First-principles data

At the r²SCAN+U level, Ca3CoMnO6 (C2/c, monoclinic) shows a mean atomic spin moment of cobalt including its induced spin density of 3 Bohr magnetons and a mean atomic spin moment of manganese including its induced spin density of 3 Bohr magnetons.
According to r2SCAN, Ba2HoReO6 (Fm-3m, cubic) (remark: With all its spins parallel, the crystal lies 7.6 meV per spin above this order in r2SCAN, which is far more than in the model. So its spins don't follow the model, and none of these values can be relied on) has a mean atomic spin moment of rhenium including its induced spin density of 1.86 Bohr magnetons.
At the r2SCAN level, VPdPt (Imm2, orthorhombic) (remark: With all its spins parallel, the crystal lies 73 meV per spin above this order in r2SCAN, which is far less than in the model. So its spins don't follow the model, and none of these values can be relied on) shows a mean atomic spin moment of vanadium including its induced spin density of 1.25 Bohr magnetons.
According to r²SCAN+U+rVV10, K6FeBr8 (I4/mmm) has a mean atomic spin moment of iron including its induced spin density of 4 Bohr magnetons.